Simulation summary

We ran HSE06 on a (100)-oriented surface of ordered Si$_{0.5}$Sn$_{0.5}$ (C2, no. 5) (13.2 Å film, hydrogen-capped) and found that its film thickness t between the outermost non-hydrogen atom centers is 13.03 angstrom and its smallest separation between two non-hydrogen atoms is 2.344 angstrom.

When a (001)-oriented surface of SnGe$_2$ (Imma, no. 74) (6.0 Å film, hydrogen-capped) is calculated with r2SCAN, the film thickness t between the outermost non-hydrogen atom centers is 5.912 angstrom and the smallest separation between two non-hydrogen atoms is 2.462 angstrom.

We ran r2SCAN on a (111)-oriented surface of diamond (carbon) (10.3 Å film, hydrogen-capped) and found that its film thickness t between the outermost non-hydrogen atom centers is 8.704 angstrom and its smallest separation between two non-hydrogen atoms is 1.534 angstrom.

When a (10-10)-oriented surface of 4H-silicon carbide (10.7 Å film, hydrogen-capped) is calculated with r2SCAN, the film thickness t between the outermost non-hydrogen atom centers is 9.739 angstrom and the smallest separation between two non-hydrogen atoms is 1.872 angstrom.

When the (001) surface of GeSi3 (Pmmn) (10.9 Å film, hydrogen-capped) is calculated with HSE06, the film thickness t between the outermost non-hydrogen atom centers is 9.559 angstrom and the smallest separation between two non-hydrogen atoms is 2.344 angstrom.

When a (100)-oriented surface of ordered Sn$_{0.25}$Ge$_{0.75}$ (P2/m, no. 10) (6.8 Å film, hydrogen-capped) is calculated with r2SCAN, the film thickness t between the outermost non-hydrogen atom centers is 4.255 angstrom and the smallest separation between two non-hydrogen atoms is 2.440 angstrom.

When a (100)-oriented surface of ordered Sn$_{0.25}$Si$_{0.75}$ (Pmmn, no. 59) (10.1 Å film, hydrogen-capped) is calculated with HSE06, the film thickness t between the outermost non-hydrogen atom centers is 8.185 angstrom and the smallest separation between two non-hydrogen atoms is 2.340 angstrom.

We ran r2SCAN on a (10-10)-oriented surface of ordered Sn$_{0.25}$Si$_{0.25}$Ge$_{0.5}$ (P-3m1, no. 164) (10.7 Å film, hydrogen-capped) and found that its film thickness t between the outermost non-hydrogen atom centers is 9.681 angstrom and its smallest separation between two non-hydrogen atoms is 2.332 angstrom.

When a (311)-oriented surface of diamond cubic silicon (Fd-3m, no. 227) (6.6 Å film, hydrogen-capped) is calculated with HSE06, the film thickness t between the outermost non-hydrogen atom centers is 5.287 angstrom and the smallest separation between two non-hydrogen atoms is 2.344 angstrom.

We ran HSE06 on a (101)-oriented surface of ordered Ge$_{0.8}$Si$_{0.2}$ (I4$_1$/amd, no. 141) (11.8 Å film, hydrogen-capped) and found that its film thickness t between the outermost non-hydrogen atom centers is 11.19 angstrom and its smallest separation between two non-hydrogen atoms is 2.393 angstrom.